Calculated properties

formula & space group & system & method & remark & result & expt. \\
\hline
(10-11)-oriented 1T-NiTe2 surface & - & d_slab = 11.1 Å & PBEsol & - & average nearest-neighbor distance ⟨dNN⟩ 2.514 Å; distance between the top and bottom atomic planes of the slab 8.785 Å; shortest interatomic distance d_min 2.488 Å & - \\
Bi3SbTe6 & Pm & freestanding sheet, number of layers: 2 & r²SCAN+rVV10 & doubtful & IP 5.15 eV & - \\
MoAlB MAB phase & Cmcm & neutral Mo vacancy, 30-atom cell, from the pure elements & PBEsol & - & formation energy E_f 2.93 eV & - \\
Si-II & - & - & r²SCAN & - & electronic DOS in a window of about ±0.4 eV centered on the Fermi energy 0.328 states/eV per atom & - \\
Ag3Pd & Pm-3m & - & PBE & - & average Fermi velocity 8.937 10⁵ m/s & - \\
YZrCl2 & R3m & - & LDA & - & electronic DOS in a window of about ±0.2 eV centered on the Fermi energy 0.945 states/eV per atom; average Fermi velocity 0.951 10⁵ m/s & - \\
(110)-oriented rocksalt PbTe surface & - & d_slab = 18.2 Å & LDA & doubtful: it includes the strain energy of another functional's geometry & specific surface energy 0.44 J m⁻² & - \\
CoCuSi2 & Pmn21 & (010) surface, 5.2 Å film & LDA & - & electronic DOS in a window of about ±0.2 eV centered on the Fermi energy 0.742 states/eV per atom & - \\
3C-SiC & - & bismuth-for-silicon substitution (Bi(Si)), sublattice concentration 1/16 & HSE06 & - & calculated largest eigenvalue gap in the neighborhood of the Fermi level 2.198 eV; calculated energy gap between occupied and unoccupied states 0.000 eV & undoped SiC (β (cubic, 3C), F-43m): band gap = 2.3 eV \\
Mg3H2Cl4 & I4/mmm & (100) surface, 3.6 Å film & PET-OMat-S (machine-learned potential) & - & specific surface energy 0.27 J m⁻² & - \\
(11-20)-oriented ordered In0.5Ga0.5P0.25As0.75 surface & R3m & d_slab = 8.2 Å & LDA & - & average nearest-neighbor distance ⟨dNN⟩ 2.437 Å; distance between the top and bottom atomic planes of the slab 7.027 Å; shortest interatomic distance d_min 2.331 Å & - \\
ordered Sn0.125Ge0.875 & Amm2 & neutral missing germanium atom (v(Ge)) (site 2 of 5), 32-atom host supercell, Sn-rich regime & SevenNet-l3i5 (machine-learned potential) & - & formation energy E_f 1.25 eV & - \\
(11-20)-oriented ordered AlAs0.5Sb0.5 surface & R3m & d_slab = 10.6 Å & PBEsol & - & electron affinity χ 4.42 eV & - \\
β-H2CdO2 & - & neutral native hydrogen interstitial (H(i)), 45-atom supercell, +1% in-plane biaxial strain, (0001)-oriented in the ordered crystal's frame, pure-element reservoirs & MACE-MPA-0+D3(BJ) (machine-learned potential) & - & formation energy E_f -0.26 eV & - \\
WSeS & C2/m & freestanding sheet, number of layers: 2 & LDA & - & electron affinity χ 4.01 eV & - \\
Pd2InAs & Pmn21 & (100) surface, 5.3 Å film & LDA & - & electronic DOS in a window of about ±0.2 eV centered on the Fermi energy 0.433 states/eV per atom & - \\
(11-20)-oriented ScP surface & P6_3/mmc & d_slab = 3.7 Å & r²SCAN & - & calculated VBM–CBM gap 1.23 eV & bulk ScP (Fm-3m): band gap = 1.1 eV (p to d gap) \\
ordered Ga0.5Al0.5As0.5Sb0.5 & Pmm2 & lead-for-gallium substitution (Pb(Ga)), sublattice concentration 1/8 & PBEsol & - & cell length a 4.201 Å; b lattice parameter 4.226 Å; lattice constant c 5.960 Å; doped-site bond distance d_avg, averaged over the 4 nearest neighbours 2.818 Å; volumetric strain based on volume per atom 2.522 % & - \\
tetragonal ZrO2 & - & - & PBE & - & calculated lowest direct bandgap 4.197 eV & ZrO2 (tetragonal, P42/nmc): smallest direct gap = 5.87 eV (film, nanostructure, 5 nm layers in Al2O3 nanolaminate, Al2O3 absorption subtracted, optical transmission and reflection) \\
ordered Cd0.25Mg0.5Zn0.25O & Pm & neutral missing magnesium atom (v(Mg)) (site 2 of 2), 32-atom simulation cell, with respect to the elemental phases & PBEsol & - & formation energy E_f 8.61 eV & - \\
AlNb2TiC2 & P3m1 & neutral missing aluminum atom (v(Al)) (next to 6 Al, 3 Nb and 3 Ti), 48-atom simulation cell, with respect to the elemental phases & PBEsol & - & formation energy E_f 3.45 eV & - \\
(11-20)-oriented wurtzite BN surface & - & d_slab = 7.6 Å & PBE & - & IP 6.63 eV & - \\
ordered Mg0.5Zn0.5F2 & Cmmm & - & LDA & - & E_f -3.13 eV/atom & - \\
Ti2NbN3 & I4/mmm & (001) surface, 6.4 Å film & PET-OMAD-S (machine-learned potential) & - & specific surface energy 1.34 J m⁻² & - \\